DFT results

| Compound | Symmetry | Case | Functional | Remark | Result |
|---|---|---|---|---|---|
| NiMo2 | I4/mcm | (101) face, d_slab = 9.2 Å | DFT (LDA) | doubtful: it includes the strain energy of another functional's geometry | E_surf 3.14 J/m^2 |
| InMoMg2O6 | R3 | lithium on the magnesium site (LiMg) (site 1 of 2), site fraction 1/8 | r2SCAN+D3(BJ)-ATM | - | M_tot per cell 3 μ_B; largest local magnetic moment (spin contribution) 0.519 μ_B |
| Zn2Ni9Co3Ru2 | Fmm2 | - | DFT-PBEsol | - | avg. distance from Co to its 12 NNs 2.492 angstrom |
| V4W2O11N | Cm | - | BLYP | - | density of electronic states g(E) within roughly 0.4 eV on either side of the Fermi level 0.464 states/eV per atom; spin polarization around the Fermi energy 87.52 %; largest local magnetic moment (spin contribution) 1.635 μ_B |
| Pd4Pt4Fe | I4/mmm | (100) face, d_slab = 8.2 Å | DFT-r2SCAN | - | magnetization M 0.78 μB/atom |
| Fe5Ir | P4/mmm | (101) surface, 10.7 Å film | r2SCAN+rVV10 | - | calculated band gap 0.00 eV |
| Cd3Mg2Se5 | I-4m2 | arsenic on the selenium site (AsSe) (site 1 of 3), site fraction 1/25 | DFT-HSE06 | doubtful: it includes the strain energy of another functional's geometry | substitutional energy 2.78 eV |
| Ag2HgSnSe2Te2 | Fmm2 | Bi substituting for Sn, 1 in 4 | DFT-PBEsol | - | density of electronic states g(E) within roughly 0.4 eV on either side of the Fermi level 0.303 states/eV per atom |
| CrNb2Ta2N5 | I4mm | (110) face, d_slab = 6.5 Å | DFT-PBEsol | not the ground state | magnetization M 0.26 μB/atom |
| Al5Co4Ru | - | (101) film, around 11 Å thick, {510} surface in the parent cubic setting, substitutional Ge on the outermost Al sites | DFT-PBEsol | - | work function 4.37 eV |
| orthorhombic perovskite GaYO3 | - | (001) face, d_slab = 10.5 Å | DFT (LDA) | - | conduction band minimum below the vacuum level 3.81 eV |
| Nb4V2Mo3 | P-3m1 | - | OFR2 | - | density of electronic states g(E) within roughly 0.2 eV on either side of the Fermi level 1.065 states/eV per atom |
| Sc5RhAu4 | P4/mmm | - | HSE12s | - | density of electronic states g(E) within roughly 0.2 eV on either side of the Fermi level 0.500 states/eV per atom |
| LaVNiP2 | I-4m2 | neutral La vacancy, 25-atom cell | PBEsol+DMFT | - | maximum dynamically screened moment of a d shell in the paramagnetic state 0.616 μ_B; maximum equal-time d-shell moment 1.951 μ_B |
| NiCr3 | Pm-3n | zinc on the nickel site (ZnNi), site fraction 1/8 | DFT-r2SCAN | - | lattice parameter along the a axis 4.470 angstrom; average bond length at the dopant site (12 nearest neighbors) 2.528 angstrom; atomic volume change ΔΩ/Ω_0 0.719 % |
| Co5Fe3 | P3m1 | (11-20) face, d_slab = 3.7 Å | DFT-r2SCAN | - | density of electronic states g(E) within roughly 0.2 eV on either side of the Fermi level 0.662 states/eV per atom; spin polarization around the Fermi energy -65.79 %; largest local magnetic moment (spin contribution) 3.188 μ_B |